First-principles data

Compound, Symmetry, Case, Theory, Remark, Result
MnSnSe4, P2/m, "nanosheet, 3-layer slab", r²SCAN+rVV10, doubtful, work function 5.87 eV
Zr2VFe3, R-3m, "tungsten-on-zirconium substitution, 1 of 8 replaced", r²SCAN+rVV10, doubtful, density of states within about 0.4 eV of the Fermi level 0.770 states/eV per atom; spin polarisation near the Fermi level 18.10 %; net spin moment of the cell 17.56 μB; largest spin moment on one atom 2.404 μB
CuZnAs, F-43m, "gallium-on-zinc substitution, 1 of 8 replaced", DFT-PBEsol, -, substitution energy 0.08 eV
NbMo2Al8, -, "(100) film, about 14 Å thick (on the ordered crystal's own axes), with Cu for the outermost Al", DFT-PBEsol, -, density of states within about 0.2 eV of the Fermi level 0.454 states/eV per atom
Ca3Ni4In4, -, "(001) film, about 8 Å thick (on the ordered crystal's own axes), with Ga for the outermost In", DFT (LDA), -, work function 4.00 eV
Ag8Cu, P-1, "(001) surface, 18.3 Å film", r²SCAN+D3(BJ)-ATM, -, work function 4.06 eV
Nb2Sn3S6Se4, P1, "vanadium-on-tin substitution (next to 4 S and 2 Se), 1 of 6 replaced", HSE06+D3(BJ), doubtful: it includes the strain energy of another functional's geometry, substitution energy -1.45 eV
InAl3B2As6, P1, "silicon-on-boron substitution (site 1 of 2), 1 of 4 replaced", r²SCAN+D3(BJ)-ATM, -, substitution energy -0.79 eV
Hf3ZrS8, -, "Se substituting for S (next to 2 Hf and 1 Zr) in a sheet, 1 in 24", mTASK, -, ionization potential 6.80 eV
K2Ag2GeS4 (001) surface, Fddd, thickness t = 5.2 Å, DFT-HSE06, -, mean distance to the nearest neighbour 2.499 Å; distance between the film's outermost nuclei 2.923 Å; shortest distance between two atoms 2.233 Å
Cu11Al, P-62m, "gold-on-copper substitution (site 4 of 4), 1 of 33 replaced", DFT-HSE06, doubtful, density of states within about 0.4 eV of the Fermi level 0.190 states/eV per atom
Rb2CuAuCl6 (100) surface, I4/mmm, thickness t = 14.0 Å, r²SCAN+D3(BJ), -, ionization potential 6.11 eV